We ran PBEsol on Hf2As2Se [P-3m1, No. 164] and found that its ΔH_f is -0.60 eV/atom.

We ran r2SCAN+rVV10 on nickel mercury antimonide (Ni4HgSb) [C2/m, No. 12] and found that its ΔH_f is 0.11 eV/atom.

When Sc3Au2Zn3 [P-62m] is calculated with PBEsol, the ΔH_f is -0.51 eV/atom.

When B2Al4AsSb5 [P3m1, No. 156] is calculated with PET-OMat-S (machine-learned potential), the ΔH_f is 0.13 eV/atom.

We ran PET-OMat-S (machine-learned potential) on Ca4TeSBr2 [P2/m, No. 10] and found that its ΔH_f is -1.63 eV/atom.

When SnHf2SSe5 [P3m1, No. 156] is calculated with PET-OMAD-S+D3(BJ) (machine-learned potential), the ΔH_f is -1.05 eV/atom.

We ran HSE06 on MoPt2Se4Te2 [P-3m1] (remark: doubtful: it includes the strain energy of another functional's geometry) and found that its ΔH_f is -0.44 eV/atom.

When YIr2Sn [I4/mmm] is calculated with LDA, the ΔH_f is -0.59 eV/atom.

When Ga2Al2N3As [Cm] is calculated with MACE-MPA-0 (machine-learned potential), the ΔH_f is -0.54 eV/atom.

When ordered Mg0.5Hg0.5Te [Cm, No. 8] is calculated with SevenNet-0 (machine-learned potential), the ΔH_f is -0.53 eV/atom.

We ran SCAN on Pb2Sn2Se2TeS [Pmm2] and found that its ΔH_f is -0.40 eV/atom.

We ran r2SCAN on Y2GeSi2 [Immm, No. 71] and found that its ΔH_f is -0.75 eV/atom.